Within DFT-PBEsol, ScAg<sub>3</sub>As<sub>2</sub>O<sub>8</sub> in C2/m (at a pressure of 2 GPa) (remark: without LO-TO splitting) is found to have a highest optical phonon frequency at Γ of 827 cm-1.